Calculated properties

wurtzite aluminium nitride, Ti–Be complex (Ti_Al–Be_Al), charge +1, spin 1/2, about Cs symmetry, nucleus: Al with 4 N at 1.87 to 1.89 Å, 1.89 Å from the atom with the most spin | DFT-HSE06 (remark: the isotropic part lacks core polarization) | ²⁷Al Fermi contact coupling A_iso -27.7 MHz | b(²⁷Al) = (A_∥ − A_iso)/2 1.13 MHz
interstitial O near the interface of amorphous La2O3 on amorphous SiO2, 2.0 Å into the amorphous SiO2 from interface 1, bonded to 1 La + 1 O + 1 Si at charge 0, bonded to 2 Si at charge -2, Fermi level at the VBM of amorphous La2O3, against O2 molecules | DFT-HSE06 (remark: one site in one model; the defect moves or rebonds away from this site; its depth differs with its charge; not checked against measurements) | defect formation energy E_f for q = -1 3.18 eV
Si(OH)F2-GeH3 in water, prior to attack on the bond marked by the dash | B3LYP-D4/C-PCM | Si(central)–Ge(leaving) bond length 2.372 angstrom
NiSi (nickel monosilicide) (Pnma), C_Ni–H_i pair (with C off-center), MnP prototype, 96-site cell, d = 3.95 Å, non-overlapping host neighbour shells, C neighbours: 4 Si + 1 Ni, H neighbours: 3 Ni + 1 Si | DFT-r2SCAN | change in relaxation volume upon pair formation 0.1 Å^3 | max. displacement of a matrix atom 0.58 angstrom | net Bader charge of carbon -2.60 e | closest C-Si contact 1.88 angstrom | off-center displacement of C 0.94 angstrom | net Bader charge of hydrogen -0.22 e
HfO2 (hafnium(IV) oxide) (Pca2_1), H–Ti complex (H_i–Ti_Hf), q = -3, point group C1 | HSE06 at r²SCAN's lattice | mean H–Hf distance (defect H to 2 Hf neighbours) 1.957 angstrom
reaction CoCp2* → Co(cyclo[CCHCHCHCH])(Cp)* + H* on Co/Si-terminated CoSi(100) precovered with 10.2 H per nm², in-plane cell area 1.56 nm² | optB88-vdW//rev-vdW-DF2 (remark: the same calculation in rev-vdW-DF2 missed its lab check on clean surfaces' barriers; it binds differently on the clean surface) | E_TS(covered) − E_TS(clean), both relative to the gas phase 0.44 eV
a 4-atom Re cluster on bare TaC(100), unreacted with the surface | r²SCAN+rVV10 (remark: this method missed its lab check) | heaped or upright minus flat-lying energy difference 3.38 eV
the reaction CH3CNCH3* → CH3NCCH2* + H* on Al-terminated Ni2Al3(10-11) | RPBE//rev-vdW-DF2 | transition-state energy relative to the adsorbed reactant 1.23 eV
H atom adsorbed on Mo(321) at a Br precoverage of 7.2 nm⁻², in-plane cell area 1.11 nm² | rev-vdW-DF2 | q_ads (Bader) -0.43 e | change in surface work function after adsorption 0.01 eV | maximum harmonic vibrational wavenumber of the adsorbate 1132 cm-1
cyclo[C(CH3)(SiH2)CHCHCHCH]* → (MeCp)* + SiH2* on the Si-terminated ZrSi2(021) surface (axes c < a < b) | RPBE//rev-vdW-DF2 | transition-state energy relative to the adsorbed reactant 0.65 eV
wurtzite GaN (P63mc), Ge on Ga's site next to P on N's site, charge +1, Cs symmetry, local vibrational mode: the 2nd highest of 3, in a phonon gap | DFT-r2SCAN | mode kinetic energy fraction on the defect P 0.75 | kinetic energy fraction of the mode localised on the largest contributor of the 3 Ga neighbours at 2.22 Å from the defect P 0.12 | squared amplitude of the normalized mass-weighted eigenvector on a Ga atom 2.22 Å from the defect P, 2nd largest of 3 such values 0.05 | fraction of the mode's kinetic energy on a Ga atom 2.22 Å from the defect's P atom (3rd largest fraction among 3 such atoms) 0.03 | vibration angle of the defect's P atom with respect to the c-axis 24 degrees
fluorinated (0001) surface of α-Al2O3 with 15.3 bridging F per nm², recoil ejection of F from the surface, kick 25° from the outward normal at a random open azimuth to the outermost F, which has 2 F-Al bonds to the surface, 1.37 nm² cell at 0 K | RPBE on r²SCAN geometries (remark: not checked against measurements) | neutral F removal energy at frozen geometry 7.18 eV
ordered AlSb0.125As0.875 (F-43m), Se on the Sb site, ordered alloy, under the most favorable growth conditions for the defect, Δμ_Se = -1.68 eV and Δμ_Sb = -0.54 eV relative to the elemental phases | r²SCAN with HSE06 band edges + a hydrogenic model with r²SCAN's band mass (remark: not checked against measurements) | ΔE_f(q = 0) with the Fermi energy at the VBM 0.44 eV
amorphous In-Ga oxide (In:Ga = 2:1), O atom (bonded to 2 In and 1 Ga at 1.87 to 2.23 Å), defect-free, quenched sample 7 | r²SCAN with semicore states (remark: such values missed their lab check; a learned potential made the glass) | ¹⁷O quadrupole coupling C_Q (eQV_zz/h) 4.70 MHz
Ge(111), with one H on each top Ge atom, after adsorbing 3.2 HCl per nm², removal of one surface atom as GeH2Cl(g), 1.25 nm² cell | r²SCAN+rVV10 (remark: not checked against measurements; a rebuilt layer, which a real surface needn't reach; an upper bound) | E_rem, lowest value among the sites found, any ligands sourced from the surface 3.06 eV
Al(N(CH3)2)3Cl adsorbed on Al-terminated D023-ZrAl3(110) | RPBE//rev-vdW-DF2 (remark: the same calculation in rev-vdW-DF2 missed its lab check) | energy of formation from Al(s), CH4(g), NH3(g), HCl(g) and H2(g) 4.39 eV
reaction Ru(acac)2(CO)2* → Ru(CH3C(O)CHC(CH2)O)(acac)(CO)2* + H* on Ru(10-15) precovered with 1.2 acac per nm², 1.69 nm² cell, acac: acetylacetonate | rev-vdW-DF2 | r(C···H) of the scissile bond in the transition structure 1.41 angstrom | ν‡ (magnitude of the imaginary frequency, fixed slab) 813 cm-1 | Q_ads^TS (Bader, net) -1.55 e | ΔZPE‡ (forward) -0.13 eV
alpha-quartz germanium(IV) oxide (P3_121), Ti on the Ge site, net magnetization 1 μB (q = +1), 0 μB (q = 0) | DFT-HSE06 (remark: the same atoms are lower as another defect) | donor level (+/0) above E_v 0.26 eV | donor level (+/0) below E_c 5.32 eV
otherwise clean Si(001)-2×1, with its top layer of Ge, reaction PHC(CH3)3* → PC(CH3)3* + H* (decomposition of an adsorbed fragment; the group's H moves to a surface Ge atom that is three or more bonds from its site, and its P atom bonds to a surface Ge atom that is two bonds from its site) at the two atoms of one dimer (Ge-PHC(CH3)3 and Ge-H), 2.36 nm² cell | HSE06-D3(BJ)//r²SCAN+rVV10 (remark: not checked against measurements) | reaction energy for forming the product at the most favourable site found 0.01 eV
Mn-doped Si3Ge (P-4m2, 6.25% of Ge sites substituted, 7.5×10²⁰ cm⁻³), neutral dopants arranged periodically in an ordered alloy, cell fixed to the undoped r2SCAN cell | DFT-r2SCAN (remark: not checked against measurements) | direction-averaged linear strain of the lattice at zero stress 0.025 % | lattice strain Δc/c₀ at zero stress 0.590 % | fractional change in lattice spacing normal to c if the supercell were relaxed -0.258 % | (Δa/a)/N_dopant 0.33 Å^3 | theoretical energy gap change attributable purely to doping-induced lattice strain -0.041 eV
hexagonal lanthanum sesquioxide, diffusion of interstitial Pt, path: the lowest for long-range travel within one plane, charge +2 | DFT-HSE06 (remark: a rival form or path lies close; not checked against measurements) | lowest eigenvalue of the saddle-point elastic dipole tensor relative to the orientation-averaged ground state (positive for lattice expansion) -4.0 eV | middle eigenvalue of ΔP = P_saddle − ⟨P_ground state⟩, with ⟨ ⟩ the average over orientations (positive for lattice expansion) -2.6 eV | highest principal value of the activation elastic dipole tensor (saddle point minus orientation-averaged ground state, positive for expansion) 9.8 eV
protonolysis reaction WBr4I(g) + HI(g) → WBr3I2(g) + HBr(g) | ωB97X-D3(BJ) | ΔS_rxn at 298 K and 1 bar -5.3 J/(mol K) | ΔZPVE from reactants to products 1.7 kJ mol⁻¹
H interstitial in 3:1:2 (In:W:Zn) amorphous In-W-Zn oxide, E_F − E_CBM = 0, Δμ = 0 with respect to ½H2 | HISS (remark: a learned potential made the glass; the activation energy is too high, to judge by measurements on In-Ga-Zn oxides) | std. dev. over samples of the combined lowest formation energy and long-range migration barrier, charge +1 0.07 eV
AlClF2 on Al-terminated NiAl(100) | r²SCAN+rVV10//rev-vdW-DF2 (remark: the same calculation in rev-vdW-DF2 missed its lab check on binding energies) | harmonic Gibbs free energy of adsorption at 10 Pa and 200 °C -1.78 eV | harmonic Gibbs free energy of adsorption at 10 Pa and 300 °C -1.52 eV | harmonic Gibbs free energy of adsorption at 10 Pa and 400 °C -1.26 eV
amorphous Ga-Zn oxide (Ga:Zn = 1:1), O atom (bonded to 1 Ga and 2 Zn; 3.92 Å from the defect) at interstitial H (charge -1; as a hydroxyl; nearest metals Zn at 2.4 Å, Ga at 2.5 Å, Ga at 2.6 Å, Zn at 2.6 Å and Ga at 2.9 Å) | DFT-r2SCAN (remark: not checked against measurements; a learned potential made the glass; metals trap two of the electrons; without the cell's charged background, about 0.2 eV higher per unit of positive charge; with the core hole its sign may differ) | initial-state O 1s core-level binding energy shift relative to the O average in the defect-free film -0.34 eV | initial-state contribution to the O 1s binding energy shift, referenced to the same atom with no defect present 0.15 eV
the aqueous equilibrium [Sc(C6H4O2)(H2O)4]⁺ + C6H4O2²⁻ ⇌ [Sc(C6H4O2)2(H2O)2]⁻ + 2 H2O, ligand, in any protonation state: catecholate | LC-ωPBE-D3(BJ)/SMD//B3LYP-D4 with no outer waters (remark: the same calculation in ωB97M-V/SMD missed its lab check; the method's mean absolute error on like measurements is 10.4 log units) | log10 of the association constant at 25 °C 27.6
OH-terminated amorphous SiO2 (4.1 OH nm⁻²), N atom (in C11H24N3Zr; bonded to 2 C and Zr; N-C 1.44 Å, N-Zr 2.08 Å) of reacted ZrCp(NMe2)3 (turned into C11H24N3Zr (with H from the slab, on O)), adsorbate coverage of 0.69 per nm² | HSE06 ΔSCF on r²SCAN+rVV10 geometries (remark: not checked against measurements; one small patch, and a learned potential made the glass; the surface is metastable, as it has a lower form; other products may be lower) | ΔE_B(N 1s) referenced to the mean of 3 N atoms bonded to 2 C and Zr in gas-phase CpZr(NMe2)3 -0.48 eV
β-Si3N4(10-10) with 4.5 NH2 and 4.5 NH per nm², band of the wag of NH2 bonded to Hf and Si (mixed with the symmetric N-C stretch of CH3 bonded to N; one mode per cell) at the reacting site after the step N-H* + Hf(NMe2)4 → N-Hf(NMe2)3* + HNMe2, 1.3 nm² cell | rev-vdW-DF2 (remark: such values missed their lab check in r2SCAN+rVV10; the product may have lower forms) | vibrational frequency in the harmonic approximation 962 cm-1
hexagonal InN (P63mc) in which Se substitutes for 2.78% of the N (dopant concentration 8.9×10²⁰ cm⁻³), regularly spaced neutral dopants, constrained to the pristine r2SCAN cell, no SO coupling | HSE06 on r²SCAN geometries (remark: this method missed its lab check) | conductivity effective mass along c (pristine host, rigid-band model, same electron density) 0.361 m0 | optical effective mass for E ⊥ c (pure host, rigid bands, equal electron count) 0.396 m0
HfC (hafnium(IV) carbide) (Fm-3m), magnesium impurity atoms dissolved, chemical potentials bounded by the elemental phases or spontaneous vacancy formation, competing compounds not considered | RPBE on r²SCAN geometries (remark: the same calculation in r2SCAN missed its lab check; this route is in doubt) | activation energy for Hf-vacancy-mediated diffusion at equilibrium under Hf-rich conditions, referenced to the most stable site 10.64 eV | Q (V_Hf mechanism, equilibrium, C-rich, from the most stable site) 9.52 eV
Mg substituting for Co at the coincidence interface of Si-terminated CoSi2(111) with N-terminated WC-type TaN(0001), one solute atom per 0.86 nm², matched at 7:12 surface cells, rotated by 10.9°, TaN strained by -2.2% and -2.2% | DFT-r2SCAN (remark: this method missed its lab check; an idealized interface, with no sites tried inside the TaN; may depend strongly on the coverage; a lower structure may exist; the clean interface may be only metastable; the conductor would break within itself first; the fracture surfaces are metastable) | effect of solute on work of separation, per solute atom, Rice-Wang (positive = cohesion-enhancing, negative = embrittling), TaN-side fracture surface carrying the solute -1.05 eV | ΔW_sep (solute on the TaN fracture surface) -0.20 J m⁻²
MoB-type tungsten monoboride | RPBE (remark: not checked against measurements) | square of the intraband plasma energy along the a axis 36.2 eV² | ħ²ω_p² (Drude, E ∥ c) 22.3 eV²